Computed values

a slab model of the tetragonal HfO2 (100) surface (P42/nmc, free-standing, 8 cation layers) (indexed on a 3.6 × 3.6 × 5.2 Å cell, with 4 H2O taken up on each face per 37 Å² cell) was studied in one-shot HSE06 on r2SCAN+rVV10 orbitals and geometries (remark: not checked against measurements; it may have no barrier to the lower form; only metastable), where its E_rel w.r.t. monoclinic P21/c bulk and H2O(g) at 0 K equals 41.7 meV per cation.
Within r2SCAN, wurtzite-structure GaN with 16.7% of its cation sites occupied by Gd ((0001) film at +1% biaxial strain, one quasi-random Ga40Gd8N48 cell) (remark: not checked against measurements) is found to have a κ_⊥ (static, perpendicular to c, fixed strain) of 11.19 and a c-axis static dielectric constant, strain-clamped of 13.09.
Within HSE06, an O vacancy (charge +1; the missing O was bonded to 3 Ga; nearest metals Ga at 1.7 Å, Ga at 1.7 Å, Ga at 2.5 Å, Ga at 3.1 Å and Ga at 3.1 Å) in amorphous Ga2O3 (remark: not checked against measurements; a learned potential made the glass) is found to have an energy relative to the average of the states with one more and one fewer electron (positive means this form is never stable) of 0.52 eV.
Within HSE06 on r2SCAN geometries, an O atom (bonded to 4 Zn; 2.82 Å from the defect) at interstitial H (charge -1; as H on metal; nearest metals Zn at 1.6 Å, Zn at 1.9 Å, Zn at 2.6 Å, Zn at 2.8 Å and Zn at 2.9 Å) in amorphous 1:1:4 indium-gallium-zinc oxide (remark: such values missed their lab check; a learned potential made the glass; usually not the lowest form at this charge; includes a lasting rearrangement of the glass) is found to have an electric quadrupole coupling constant C_Q of the O-17 nucleus of -1.89 MHz.
Within rev-vdW-DF2, Mo(N(CH3)2)2 adsorbed on Si-terminated hexagonal MoSi2(10-11) is found to have a q_ads (Bader) of -0.09 e, a ΔΦ_ads at an area of 1.07 nm² per adsorbate of -1.25 eV and a highest harmonic vibrational frequency of the adsorbate of 3014 cm^-1.
Within r2SCAN, a Ge-site vacancy in zinc-blende Si0.5Ge0.5 (an ordered alloy, charge 0, atom: Si with 3 Ge at 2.43 to 2.56 Å and 1 Si at 2.95 Å, 2.0 Å from the defect) (remark: metastable, as the same atoms form a lower defect) is found to have a ground-state q_Bader(Si) of 0.22 e.
Tetrakis(ethylmethylamido)hafnium adsorbed on a full inhibitor layer of butylphosphonic acid (bound by BuPO3H2 → PC4H10O3* + ½ H2; 5.7 per nm²), less one molecule per cell, on pristine Ru(0001) (1.57 nm² cell, gas at 10 Pa) was studied in transition-state theory on rev-vdW-DF2//r2SCAN+rVV10 (remark: not checked against measurements; the reference layer relaxed to a lower form; with estimated vibrations), where its log10(equilibrium coverage) of the molecularly adsorbed species at 250 °C, as a fraction of sites and with reactions neglected equals -11.6.
Within ωB97M-V//ωB97X-D3(BJ), the gas-phase dissociative ionization e⁻ + MoO2Cl2(NMe3) → MoO2Cl2 + NMe3⁺ + 2 e⁻ (remark: not checked against measurements) is found to have a 0 K thermochemical threshold energy of 8.62 eV.
the gas-phase dissociative ionization e⁻ + RhCp(NMe3) → Rh(NMe3)⁺ + Cp + 2 e⁻ was studied in PBE0-D3(BJ)//ωB97X-D3(BJ) (remark: not checked against measurements; a ground state's spin is unsure), where its 0 K thermochemical threshold energy equals 9.02 eV.
Within r2SCAN+rVV10, one Nb atom on suspended single-layer 1H-MoS2 with two adjacent S2 double vacancies, each an empty column (remark: not checked against measurements; a trap on the path costs more to leave; leaving the opening costs more) is found to have a through-plane migration barrier across the sheet from the landing site of 2.18 eV.
Within r2SCAN, a Zn atom (bonded to 4 O; 3.45 Å from the defect) at an O vacancy holding one H (charge -1; as H on metal; the missing O was bonded to 1 In and 3 Zn; nearest metals Zn at 1.6 Å, Zn at 1.8 Å, In at 2.0 Å, Zn at 2.2 Å and Zn at 3.1 Å) in amorphous 5:1:6 indium-gallium-zinc oxide (remark: not checked against measurements; a learned potential made the glass; it may ionize in a larger cell; metals trap two of the electrons, and in HSE06 such forms are almost never as stable as charge +1; without the cell's charged background, about 0.2 eV higher per unit of positive charge; with the core hole its sign may differ) is found to have an initial-state ΔBE(Zn 1s) vs. the Zn mean in the defect-free film of 0.07 eV and an initial-state zinc 1s core-electron binding energy minus that of the same atom without the defect of 0.07 eV.
The reaction O-H* + SiMe(OMe)3 → O-SiMe(OMe)2* + MeOH (first ligand exchange) on alpha-cristobalite SiO2 (101) surface, single silanol coverage 4.9 /nm² (1.63 nm² cell) was studied in r2SCAN+rVV10 (remark: this method missed its lab check on barriers; a higher saddle may lie on the way), where its barrier height referenced to the adsorbed state equals 1.13 eV, its apparent barrier referenced to separated reactants equals 0.05 eV and its reverse activation energy from the adsorbed products equals 1.13 eV.
Within r2SCAN+rVV10, the reaction MoOCl3* + H2 → MoHCl3(OH)* on amorphous Al2O3 with 7.2 OH per square nanometre, following O-H* + MoOCl4 → O-MoOCl3* + HCl (1.11 nm² cell) (remark: not checked against measurements; one patch of a glass that a learned potential made; the slab has a lower form) is found to have a surface reaction barrier starting from the adsorbed state of 1.95 eV, a transition-state energy referenced to the reactants at infinite separation of 1.81 eV and a ΔE_r for forming the adsorbed products from the non-interacting reactants, with the surface annealed of 0.35 eV.
A C atom (in C2H5; bonded to 3 H and C) of reacted GaEt3 (split into C4H10Ga (on O) and C2H5 (on Ga)) on InGaZnO4 (amorphous, bare surface) (coverage 0.86 per nm²) was studied in r2SCAN ΔSCF on r2SCAN+rVV10 geometries (remark: its lab check passed, but had no case like this; one small patch, and a learned potential made the glass; other products may be lower), where its C 1s XPS binding energy referred to the vacuum level of the surface before adsorption and calibrated to a single measured peak equals 290.11 eV.
CH3F(ads) → CH3(ads) + F(ads) on the W(110) surface was studied in harmonic transition-state theory on rev-vdW-DF2 (remark: this method missed its lab check on barriers), where its log10 of the forward rate constant in s⁻¹ at 200 °C equals 5.9, its log10 of the forward rate constant in s⁻¹ at 300 °C equals 7.2, its log10 of the forward rate constant in s⁻¹ at 400 °C equals 8.2, its log10 k_b (s⁻¹ per site, unit coverages) at 300 °C equals -11.9 and its base-10 logarithm of the reactive sticking coefficient at 300 °C equals -5.0.
the gas-phase dissociative electron attachment e⁻ + ZrCl3(NMe2) → ZrCl2(NMe2) + Cl⁻ was studied in ωB97M-V//ωB97X-D3(BJ) (remark: not checked against measurements), where its 0 K thermochemical threshold energy equals 1.41 eV.